B6FeMn [P-6m2, no. 187], double counting: fixed, bands: r2scan, kelvin: 600, wavelength: 5000
functional: r²SCAN+DMFT at 600 K with a fixed double counting
calculated paramagnetic-state gap in the dynamical mean-field theory calculation of optical properties: 0.0 eV
DMFT reflectance at 5000 nm: 88 %
DMFT absorption coefficient at 5000 nm: 32.1 per μm
∫σ_DMFT(ω)dω/∫σ_band(ω)dω for ħω below 0.5 eV: 88 %
solar absorptance αs of a planar surface (DMFT): 46 %
visible light transmittance of a 10 nm metal film (DMFT): 23 %

AsCuMn [Pnma, no. 62], double counting: fixed, bands: r2scan, kelvin: 600, wavelength: 5000
functional: r²SCAN+DMFT at 600 K with no U on the anions and a fixed double counting
remark: as a metal, which may be false
calculated paramagnetic-state gap in the dynamical mean-field theory calculation of optical properties: 0.0 eV
DMFT reflectance at 5000 nm: 73 %
DMFT absorption coefficient at 5000 nm: 15.5 per μm
∫σ_DMFT(ω)dω/∫σ_band(ω)dω for ħω below 0.5 eV: 83 %
solar absorptance αs of a planar surface (DMFT): 47 %
visible light transmittance of a 10 nm metal film (DMFT): 33 %